a LaBrI$_2$(001) slab (P2$_1$/m, No. 11) (15.0 Å thick film) was studied in r2SCAN, where its ionization energy equals 6.8 eV.